Simulation summary

We ran harmonic transition-state theory on optB88-vdW//rev-vdW-DF2 on the RhSi(011) surface reaction SiI3OC(CH3)(CHC(CH3)(O)) → SiI2OC(CH3)(CHC(CH3)(O)) + I (all species adsorbed, Si termination, MnP prototype, axes b < a < c) (remark: the same calculation in rev-vdW-DF2 missed its lab check on barriers; a lower, chelated state may have been missed) and found that its decadic logarithm of the forward rate coefficient in s⁻¹ at 200 °C is 10.6, its decadic logarithm of the forward rate coefficient in s⁻¹ at 300 °C is 11.0 and its decadic logarithm of the forward rate coefficient in s⁻¹ at 400 °C is 11.4.

When the (40-43) twin boundary in WC-type WC is calculated with r2SCAN + Landauer transport (remark: this method missed its lab check on pure metals' clean boundaries), the Sharvin-corrected specific resistance is 5.25 fΩ m², the mean reflection coefficient for electrons is 59.0 % and the Landauer conductance per unit area is 0.1123 ×10¹⁵ S/m².

When Be-Sn co-doped wurtzite GaN with 25% Be and 25% Sn on the cation sites (fully relaxed Ga24Be12Sn12N48 supercell, one special quasi-random structure) is calculated with PBEsol (remark: not checked against measurements), the k_t² is 2.8 %.

We ran RPBE on an epitaxial Mo film lattice-matched in plane to bare Ti-terminated TiN(111) (remark: the same calculation in r2SCAN+rVV10 missed its lab check on wetting; the slab's magnetism may be an artefact) and found that its ΔE per atom for adding monolayer 1 from unstrained bulk metal (< 0 for wetting) is 0.53 eV, its energy per atom to add ML 2, referenced to strain-free bulk metal is -0.02 eV, its energy per atom to add ML 3, referenced to strain-free bulk metal is 0.41 eV, its energy per unit area to cover the bare substrate with one monolayer taken from the bulk metal is 1.10 J/m^2 and its monolayer binding energy per adatom, relative to atoms in vacuum, for the first ML (> 0 if bound) is 5.12 eV.

We ran transition-state theory on rev-vdW-DF2//r2SCAN+rVV10 on the reaction Si-H* + SnCl4 → Si-Cl* + SnHCl3 on Si(110) at 1 ML H coverage (one H on every top-layer Si) (1.25 nm² surface unit cell, gas-phase pressure of 10 Pa) (remark: this method missed its lab check on sticking probabilities) and found that its base-10 logarithm of the per-site net rate in s⁻¹ at 150 °C, assuming no competing reactions is -11.3, its base-10 logarithm of the per-site net rate in s⁻¹ at 250 °C, assuming no competing reactions is -9.2, its base-10 logarithm of the per-site net rate in s⁻¹ at 350 °C, assuming no competing reactions is -7.7 and its base-10 logarithm of the per-site net rate in s⁻¹ at 450 °C, assuming no competing reactions is -6.6.

When Ti(CH3CH(CH3)OH)(CH3CH(CH3)O)2N adsorbed on N/Ti-terminated TiN(100) is calculated with rev-vdW-DF2, the nearest surface N distance from adsorbate Ti is 1.95 Å, the shortest Ti-Ti bond length at the adsorbate/surface interface is 2.73 Å, the nearest surface Ti distance from adsorbate O is 2.15 Å, the nearest surface Ti distance from adsorbate N is 1.87 Å, the longest C–C bond in the adsorbed species is 1.53 Å and the longest titanium-oxygen bond length in the adsorbate is 2.44 Å.

When an O atom (bonded to 2 Ga and 1 Zn; 2.58 Å from the defect) at an O vacancy holding one H (charge -1; as H on metal; the missing O was bonded to 2 Ga and 1 Zn; nearest metals Ga at 1.6 Å, Zn at 1.7 Å, Ga at 2.1 Å, Ga at 3.1 Å and Zn at 3.5 Å) in amorphous InGaZnO4 quenched at 3 K/ps is calculated with HSE06 on r2SCAN geometries (remark: such values missed their lab check; a learned potential made the glass; it may ionize in a larger cell; metals trap two of the electrons, and in HSE06 such forms are almost never as stable as charge +1), the nuclear quadrupole coupling constant C_Q of ¹⁷O is 4.76 MHz.

We ran PBEsol on RP Sr3Ti2O7 (biaxially strained (001) film, ε = 0%, space group I4/mmm) (remark: not checked against measurements) and found that its strain energy with respect to the stress-free structure is 0.0 meV per formula unit and its ½(σ11 + σ22) in the film plane (positive when tensile) is 0.0 GPa.

When the gas-phase silylation WOCl4 + SiH2Cl2 → WO(SiHCl2)Cl3 + HCl is calculated with CCSD(T)//ωB97X-D3(BJ) (ωB97X-V for some structures) (remark: not checked against measurements; its basis overbinds saddles with such heavy atoms, so the barrier is probably too low), the ΔH‡(298 K) relative to separated reactants on the singlet surface is 140.1 kJ/mol.

We ran r2SCAN-D4//PBE0-D3(BJ) on the gas-phase reaction Zr(NMe2)3(NEtMe) → ZrH(NMe2)3 + MeN=CHMe (remark: not checked against measurements; the saddle lies below the separated products) and found that its single-step enthalpy barrier at 298 K is 155.7 kJ/mol.

We ran HSE06 + one-dimensional multiphonon theory on gold in an interstitial position (Au_i) in monoclinic HfO2 (space group P21/c) (spin-polarized, total moment 1 μB at charge state 0 and 0 μB at charge state -1) (remark: one charge is never the lowest (negative U); one vibration describes it poorly; depends on where the coupling is taken; such values missed their lab check badly, and real capture can be far faster) and found that its σn (direct multiphonon, 300 K, q = 0) is 4.1e-17 cm², its σn (direct multiphonon, 150 K, q = 0) is 2.9e-17 cm², its σn (direct multiphonon, 450 K, q = 0) is 8.4e-17 cm², its nonradiative electron capture coefficient at room temperature, direct multiphonon emission, for a center initially in charge state 0 is 3.9e-10 cm³/s and its activation energy of the electron capture cross-section near 300 K, charge state 0 is 0.03 eV.

We ran transition-state theory on r2SCAN+rVV10 on the reaction [C2H3O2]* + Ru(dmbd)(CO)3 → [C2H3O2]Ru(dmbd)(CO)2* + CO (Ru(dmbd)(CO)3 = tricarbonyl(2,3-dimethylbutadiene)ruthenium) at a full inhibitor layer of acetic acid (bound by AcOH + NH2* → C2H3O2* + NH3; 4.3 per nm²) on amorphous Si3N4 with 4.3 NH2 and 4.3 NH per nm² (1.16 nm² cell, gas at 10 Pa) (remark: not checked against measurements; a spectator ligand has slipped on or left its metal; from a constrained structure, not a true saddle; its edge-sharing tetrahedra may be unusually reactive; one patch of a glass that a learned potential made; the slab has a lower form; the true top may be higher; with estimated vibrations) and found that its base-10 logarithm of the per-site net rate in s⁻¹ at 150 °C, assuming no competing reactions is -19.0, its base-10 logarithm of the per-site net rate in s⁻¹ at 250 °C, assuming no competing reactions is -16.0 and its base-10 logarithm of the per-site net rate in s⁻¹ at 350 °C, assuming no competing reactions is -14.0.